Mo2Si (I4/mcm)
functional: DFT (LDA)
density of states within about 0.2 eV of the Fermi level: 0.779 states/eV per atom

ZrTiWSi6 (P2)
functional: optB88-vdW
density of states within about 0.2 eV of the Fermi level: 0.259 states/eV per atom

Cd₂SeTe (#59)
functional: WC
density of states within about 0.2 eV of the Fermi level: 0.103 states/eV per atom

CdMg₂Ru (#44), on the lattice of Mg2RuIn
functional: WC
density of states within about 0.2 eV of the Fermi level: 0.554 states/eV per atom
mean Fermi velocity: 4.439 10⁵ m/s

FeNi₅ (#65)
functional: DFT-r2SCAN
density of states within about 0.2 eV of the Fermi level: 0.687 states/eV per atom
spin polarisation near the Fermi level: -55.96 %
largest spin moment on one atom: 3.163 μB

La₃S₄Sc (#65), on the lattice of La3YS4
functional: DFT-HSE06
density of states within about 0.2 eV of the Fermi level: 0.471 states/eV per atom

As₂AuBa (#63)
functional: DFT-r2SCAN
density of states within about 0.2 eV of the Fermi level: 0.337 states/eV per atom

AgCo₄Ti (#216)
functional: DFT-PBEsol
remark: doubtful
density of states within about 0.2 eV of the Fermi level: 1.359 states/eV per atom
spin polarisation near the Fermi level: -66.67 %
shear modulus (Hill average): 80.10 GPa
Young's modulus (Hill average): 210.1 GPa
elastic constant C11: 276.9 GPa
elastic constant C12: 139.9 GPa